Formula; Space group; Case; Functional; Remark; Result
orthorhombic zinc silicon nitride; -; Fe-for-Si substitution, 12.5% Fe; HLE16; -; "net spin moment of the cell 4.001 μB; largest spin moment on one atom 3.455 μB"
Ta3NbV6Si6; Amm2; -; DFT-PBEsol; -; density of states within about 0.4 eV of the Fermi level 0.673 states/eV per atom
Zr2PdSe6; C2/m; (001) face, 10.1 Å film; WC; -; work function 6.04 eV
MoPt2Si3; Pmc21; neutral Pt-on-Si antisite (next to 2 Mo, 4 Pt and 2 Si), 24-atom cell; DFT (r2SCAN); -; density of states within about 0.4 eV of the Fermi level 0.343 states/eV per atom
LaPtGe2; Cmcm; (001) face, 4.4 Å film; DFT (r2SCAN); -; work function 3.99 eV
K2YScTe4; P2/m; I-for-Te substitution (next to 3 K, 1 Sc and 2 Y), 1 in 16; DFT-PBEsol; -; substitution energy 0.02 eV
VRh; P4/mmm; (101) surface, 4.3 Å film; DFT (r2SCAN); doubtful: the cells may differ in a second way, such as a distortion that only some of them made, so their differences needn't come from the stated change; work function 4.70 eV
ScPd5Ag2; I4/mmm; (100) face, 4.0 Å film; WC; -; work function 4.51 eV
Rb2N3I; P4/mbm; -; hybrid DFT (HSE06); -; "theoretical widest gap near the Fermi level 5.111 eV; theoretical gap between filled and empty levels 5.111 eV"
ZnHgV2O7; C2; -; PET-OMAD-S (machine-learned potential); -; energy of mixing from Zn2V2O7 and Hg2V2O7 in the C2/m structure -2.960 meV/atom
Ta14AuS2; R-3; Te-for-S substitution, 1 in 4; hybrid DFT (HSE06); -; density of states within about 0.4 eV of the Fermi level 0.496 states/eV per atom
MgZn6Te7; R3m; neutral Te self-interstitial, 42-atom cell, from the pure elements; vdW-DF-cx; doubtful: it includes the strain energy of another functional's geometry; formation energy 1.88 eV
TiVO4; Pmma; -; HISS; -; largest spin moment on one atom 0.871 μB
VPd3; P63/mmc; -; hybrid DFT (HSE06); doubtful: the cells may be in different spin or electronic states, so their differences needn't come from the stated change; net magnetic moment 0.49 μB/atom
famatinite (Cu3SbS4); -; Au-for-Sb substitution, 1 in 4; DFT-PBEsol; -; substitution energy 0.90 eV
La2C2N4O; C2/c; P-for-O substitution, 1 in 6; DFT-PBEsol; -; "net spin moment of the cell 1 μB; largest spin moment on one atom 0.469 μB"